DFT (LDA) run on Sn5Ge3O8 in P4mm (remark: doubtful: the gap is so narrow that the bands may be inverted) finished: electron band mass = 0.25 m₀
DFT (r2SCAN) run on Be2Zn5S5Se2 in R3m, rhombohedral finished: electron band mass = 0.21 m₀
r2SCAN+D3(BJ) run on C7H7ClO4 in P-1, at 0.5 GPa (remark: doubtful: two programs disagree under rVV10) finished: electron band mass = 6.34 m₀
DFT (LDA) run on C18H4I4N4S4 in P-1, triclinic, at 6 GPa (remark: doubtful) finished: electron band mass = 0.67 m₀
HSE06+D3 run on C5H9F4Hg2NO2 in P1, triclinic finished: electron band mass = 1.33 m₀
DFT (PBEsol) run on CdZn5Se4Te2 in P31m, trigonal, on the lattice of MgZn5Se4Te2 finished: electron band mass = 0.09 m₀
r2SCAN+rVV10 run on C4H8Cl2N8Zn in P2_1/c, monoclinic, at 3 GPa finished: electron band mass = 2.16 m₀
DFT (PBEsol) run on HfSnO4 in Pnc2, orthorhombic finished: electron band mass = 0.42 m₀
mBJ run on MgScInSiO6 in R3, rhombohedral finished: electron band mass = 0.52 m₀
DFT (PBEsol) run on ordered Cs0.5Rb1.5Cd2OS2 in P1, triclinic finished: electron band mass = 0.24 m₀
DFT (LDA) run on HfZr2S3Se3 in R3 finished: electron band mass = 0.55 m₀
GLLB-SC run on IrBiSe in P213 finished: electron band mass = 0.29 m₀
TASK run on CaGe2S3 in I4/mmm, tetragonal, on the lattice of CaSn2S3 finished: electron band mass = 0.23 m₀
TASK run on C13H10P4O5 in C2, monoclinic (remark: doubtful) finished: electron band mass = 4.07 m₀
r2SCAN+D3(BJ) run on InAl5P6 in C222, -2.25% biaxial strain in the (001) plane finished: electron band mass = 0.34 m₀
DFT (PBEsol) run on NaO in P6_3/mmc, hexagonal finished: electron band mass = 0.71 m₀
DFT (r2SCAN) run on TiSeO in P3_1, trigonal, on the lattice of GeSeO finished: electron band mass = 3.17 m₀
GLLB-SC run on CaSnO3 in R-3, rhombohedral finished: electron band mass = 0.45 m₀
DFT (r2SCAN) run on rhombohedral double perovskite Ba2BiTaO6 finished: electron band mass = 0.50 m₀
MGGAC run on Ga3AlN3P in Pm, monoclinic finished: electron band mass = 0.23 m₀
DFT (r2SCAN) run on Ag3LaGa2O6 in C2/m, monoclinic finished: electron band mass = 0.40 m₀
r2SCAN+D3(BJ) run on C4H4O2 in P-1, at 2 GPa finished: electron band mass = 2.63 m₀
hybrid DFT (HSE06) run on SrZnO2 in R-3m, rhombohedral, -2% biaxial strain in the (10-10) plane finished: electron band mass = 0.54 m₀
HSE06+D3 run on SiCl4 in I-43m, at 0.5 GPa finished: electron band mass = 0.62 m₀
AM05 run on CsClF6 in R-3m, rhombohedral (remark: doubtful) finished: electron band mass = 2.46 m₀
SCAN+rVV10 run on Ag4ScGaB2S8 in C2 finished: electron band mass = 0.25 m₀
BEEF-vdW run on KHgN3O6 in R3 finished: electron band mass = 0.42 m₀
AM05 run on LiZn2ScO4 in Ama2, orthorhombic finished: electron band mass = 0.43 m₀
DFT (r2SCAN) run on Cs4Au2AsP in Amm2 finished: electron band mass = 0.42 m₀
DFT (PBEsol) run on Sr2Ca4SeTe5 in C2/m, -2% uniaxial strain along [010] (remark: doubtful) finished: electron band mass = 0.34 m₀
DFT (LDA) run on ordered In0.5Al0.5P in P-4m2, tetragonal (remark: doubtful) finished: electron band mass = 0.15 m₀
DFT (r2SCAN) run on MgLi2SiS4 in I-42m finished: electron band mass = 0.52 m₀